{"formula": "β-Li₃N", "xc": "DFT (PBE)", "hole mass (harmonic mean over directions) [m_e]": 1.075}
{"formula": "antifluorite Rb₂Se", "xc": "DFT (PBEsol)", "remark": "doubtful", "hole mass (harmonic mean over directions) [m_e]": 2.349}
{"formula": "KO₃Br", "sg": "R3m", "xc": "DFT (r2SCAN)", "hole mass (harmonic mean over directions) [m_e]": 1.458}
{"formula": "GeC", "sg": "R-3m", "xc": "GFN1-xTB (tight binding)", "hole mass (harmonic mean over directions) [m_e]": 0.245}
{"formula": "cubic perovskite CsHgF₃", "case": "at 5 GPa", "xc": "WC", "remark": "doubtful", "hole mass (harmonic mean over directions) [m_e]": 0.765}
{"formula": "zinc-blende ZnS", "case": "-3% biaxial strain in the (001) plane", "xc": "TPSS", "hole mass (harmonic mean over directions) [m_e]": 0.384, "energy relative to the unstrained cell [meV/atom]": 14.17, "mean in-plane stress, positive in tension [GPa]": -2.799, "measured": "unstrained ZnS (zincblende, F-43m): hole mass = 0.59 m_e (300 K)"}
{"formula": "Ga₂BP₃", "sg": "P3m1", "xc": "DFT (r2SCAN)", "hole mass (harmonic mean over directions) [m_e]": 0.243}
{"formula": "3C-SiC", "sg": "F4̄3m", "case": "+2% uniaxial strain along [001], other dimensions held", "xc": "GFN1-xTB (tight binding)", "remark": "doubtful", "hole mass (harmonic mean over directions) [m_e]": 0.722, "measured": "unstrained SiC (3C, F-43m): hole mass = 0.45 m_e"}
{"formula": "PbHCl", "sg": "P4/nmm", "xc": "DFT (PBEsol)", "hole mass (harmonic mean over directions) [m_e]": 0.370, "shear modulus (Hill average) [GPa]": 22.21, "Young's modulus (Hill average) [GPa]": 57.68, "elastic constant C11 [GPa]": 83.32, "elastic constant C12 [GPa]": 41.33}
{"formula": "K₄ClF₃", "sg": "Pm3̄m", "xc": "DFT-LDA", "remark": "doubtful", "hole mass (harmonic mean over directions) [m_e]": 1.982}
{"formula": "wurtzite AlN", "sg": "P63mc", "case": "+2% biaxial strain in the (0001) plane, other dimensions held", "xc": "DFT (r2SCAN)", "hole mass (harmonic mean over directions) [m_e]": 0.664, "energy relative to the unstrained cell [meV/atom]": 13.28, "mean in-plane stress, positive in tension [GPa]": 10.12}
{"formula": "cubic BaCl₂", "sg": "Fm3̄m", "xc": "DFT (PBEsol)", "hole mass (harmonic mean over directions) [m_e]": 1.145, "shear modulus (Hill average) [GPa]": 12.94, "Young's modulus (Hill average) [GPa]": 34.41, "elastic constant C11 [GPa]": 56.18, "elastic constant C12 [GPa]": 22.41}